First-principles data

- Rb3OI (Pm-3m), Te substituting for I, 1 in 7: r²SCAN+D4 theoretical largest eigenvalue gap in the neighborhood of the Fermi level 1.365 eV, theoretical HOMO-LUMO gap 0.000 eV
- SrGe2I3Br3 (Cm): r²SCAN+rVV10 enthalpy of formation -1.22 eV per atom
- YSc<sub>2</sub>N<sub>3</sub> (P4/nmm), (100) surface, 9.8 Å slab: HLE16 ionization potential 3.80 eV
- Zr<sub>6</sub>BI<sub>12</sub> (R-3), B<sub>i</sub><sup>0</sup>, 38-atom simulation cell: r2SCAN meta-GGA largest displacement of a host atom 0.764 Å
- La<sub>8</sub>Sb<sub>5</sub>S<sub>3</sub> (R-3m): MS1 theoretical energy band gap 0.00 eV
- HfMnInS<sub>3</sub> (Cmcm): GGA-PBEsol (remark: not the ground state) electronic DOS in a window of about ±0.4 eV centered on the Fermi energy 0.445 states/eV per atom, spin polarization near the Fermi level -48.71 %, largest single-site spin moment (m<sub>max</sub>) 3.164 μ_B
- RhAl<sub>5</sub> (I4/mcm), V<sub>Al</sub><sup>0</sup> (9-fold site), 48-atom simulation cell: HSE06 hybrid DFT electronic DOS in a window of about ±0.4 eV centered on the Fermi energy 0.262 states/eV per atom
- copper indium sulfide (R3m), P<sub>S</sub> (next to 1 Cu and 3 In), 1-in-14 replacement: r²SCAN+SOC theoretical HOMO-LUMO gap 0.000 eV
- SnBiSe (P3m1): HSE06 hybrid DFT (remark: doubtful: the gap is so narrow that the bands may be inverted) conduction-band effective mass 0.16 m_e
- Ba<sub>2</sub>SrRuO<sub>6</sub> (R-3), F<sub>O</sub>, 1-in-18 replacement: DFT-LDA (remark: not the ground state; doubtful: it includes the strain energy of another functional's geometry) substitution energy -2.02 eV
- Sr<sub>2</sub>Rh<sub>4</sub>InAs<sub>3</sub> (C222), Au<sub>Rh</sub> (site 2 of 3), 1-in-12 replacement: r2SCAN meta-GGA substitution energy 1.21 eV
- TaPdCu<sub>4</sub> (F-43m), Pd<sub>Ta</sub><sup>0</sup>, 24-atom supercell, referenced to the pure elements: HSE06 hybrid DFT (remark: doubtful: it includes the strain energy of another functional's geometry) formation energy E<sub>f</sub> -0.16 eV
- Pd<sub>3</sub>As<sub>2</sub> (Ibam), (010) surface, 15.4 Å slab: PET-MAD-S 1.6 (machine-learned potential) specific surface energy 0.69 J/m2
- MnCo<sub>8</sub> (I4/mmm), (001) surface, 6.9 Å slab: r2SCAN meta-GGA (remark: doubtful) spin polarization near the Fermi level -55.73 %
- Ge<sub>3</sub>Te<sub>4</sub> (R-3m), Sn<sub>Ge</sub> (site 1 of 2), 1-in-12 replacement: rVV10 electronic DOS in a window of about ±0.4 eV centered on the Fermi energy 0.606 states/eV per atom
- LaNi<sub>2</sub>GeSb (P4/nmm), (110) surface, 4.3 Å slab: HSE06 hybrid DFT (remark: doubtful: it includes the strain energy of another functional's geometry) specific surface energy 1.16 J/m2
- Lu<sub>3</sub>Au<sub>5</sub> (P-62m): PET-OMAD-S (machine-learned potential) elastic constant C<sub>44</sub> 48.31 GPa, highest Γ-point phonon frequency of the simulation cell 133.3 1/cm, ν (Hill average) 0.324, longitudinal acoustic velocity (polycrystalline average) 3.189 km/s, polycrystalline shear wave velocity 1.627 km/s, Debye temperature Θ<sub>D</sub> from the average sound velocity 197.9 K
- Sr2Ir4InSb3 (P-4m2): GGA-PBEsol electronic DOS in a window of about ±0.4 eV centered on the Fermi energy 0.554 states/eV per atom
- Sn<sub>4</sub>PtS<sub>3</sub>Se<sub>7</sub> (Cm), atomically thin sheet, 1L: HISS theoretical energy band gap 1.92 eV
- Ag2HgSnS2Se2 (P1): HSE06 hybrid DFT enthalpy of formation -0.30 eV per atom
- Sr<sub>2</sub>Fe<sub>2</sub>OSe<sub>2</sub>F<sub>2</sub> (I4/mmm), Fe<sub>i</sub><sup>0</sup>, 36-atom supercell, referenced to the pure elements: HSE06 hybrid DFT (remark: doubtful: it includes the strain energy of another functional's geometry) formation energy E<sub>f</sub> 3.42 eV
- TaSn<sub>3</sub>Te<sub>6</sub>Se<sub>2</sub> (Pm): DFT-LDA (remark: doubtful: it includes the strain energy of another functional's geometry) enthalpy of formation -0.18 eV per atom
- PdAl<sub>2</sub> (Pnma), Ga<sub>Al</sub> (10-fold site), 1-in-16 replacement: PET-OMat-S (machine-learned potential) substitution energy 0.26 eV
- SrPd<sub>2</sub>Al (Pmmn): PET-MAD-S 1.6 (machine-learned potential) Voigt–Reuss–Hill shear modulus 23.15 GPa, VRH-averaged elastic modulus E 61.05 GPa, ν (Hill average) 0.318, longitudinal acoustic velocity (polycrystalline average) 3.758 km/s, polycrystalline shear wave velocity 1.940 km/s, Debye temperature Θ<sub>D</sub> from the average sound velocity 230.4 K